Within HSE06, Cs8(SH)4(SeH)3F [Pm] is found to have a theoretical least direct gap of 4.35 eV and a theoretical band gap with spin-orbit coupling of 4.32 eV.
trigonal K-Ca-La-Eu compound KCa$_{2}$La$_{5}$Eu$_{4}$ [P-3m1] was studied in r2SCAN+rVV10, where its volume equals 41.0 Å³/atom.
Within r2SCAN+rVV10, GeSi2C3 [Cmc21] is found to have a net moment of 0.00 μB/atom.
Within r2SCAN, the (130) face of orthorhombic K$_{2}$BeS$_{2}$ (potassium beryllium sulfide) [Ibam] is found to have a surface energy of 0.28 J/m2.
SrCa3Y2Hf8Cu3Te6 [I4/mmm] was studied in r2SCAN, where its volume equals 25.6 Å³/atom.
Within HSE06+D3, GeAs2Se4 [R-3m] is found to have a volume of 21.6 Å³/atom.
monoclinic ZnSnSbAs [Cc] was studied in r2SCAN+rVV10, where its net moment equals 0.00 μB/atom.
Al2TiO5 [C2/c] was studied in r2SCAN, where its density equals 4.03 g/cm³, its energy above competing phases equals 56 meV/atom and its cohesive energy equals 6.51 eV/atom. Experiment gives Al2TiO5 (Cmcm) a density of 3.68 g/cm³.
Within r2SCAN+rVV10, the (20-1) face of monoclinic Bi$_{2}$WO$_{6}$ (bismuth tungsten oxide) [C2/m] is found to have a semilocal electron affinity of 4.64 eV and a semilocal ionisation energy of 6.99 eV.
Within r2SCAN+U, the point defect $\mathrm{O_{i}}$ in tetragonal SrFeSi$_{4}$O$_{10}$ [P4/ncc] is found to have a binding energy of one added O atom of 0.41 eV, a volume that one added O atom takes up of -16.4 Å³, a change of the cell's net moment with one O atom added of 0.00 μB and a size of the change of volume on adding one O atom of 16.4 Å³.
hexagonal Lu$_{2}$Co$_{2}$I (lutetium cobalt iodide) [P6$_{3}$/mmc] (face: (0 0 1)) was studied in r2SCAN, with faces that a learned potential relaxed and DFT didn't, where its formation energy of a 5 nm particle, from slabs that a learned potential relaxed and DFT didn't equals -0.378 eV per atom.
The (2-1-11) face of trigonal Li$_{10}$Zn$_{8}$N$_{9}$ (lithium zinc nitride) [P31m] was studied in r2SCAN, where its surface energy equals 0.90 J/m2.
hexagonal Cu$_{3}$Se$_{2}$S [P6$_{3}$/mmc] was studied in r2SCAN+rVV10, with faces that a learned potential relaxed and DFT didn't, where its formation energy of a 5 nm particle, from slabs that a learned potential relaxed and DFT didn't equals -0.143 eV per atom.
tetragonal K$_{2}$SbH [I4mm] was studied in HSE06, where its theoretical band gap equals 2.03 eV.
Al3AsP2 [P31m] was studied in r2SCAN+rVV10, where its theoretical least direct gap equals 2.40 eV.
Within r2SCAN, the neutral point defect $\mathrm{V_{Ho}}$ in hexagonal HoIrSb (holmium iridium antimonide) [P-62m] (Ho-rich limit) is found to have a defect formation energy of 3.26 eV.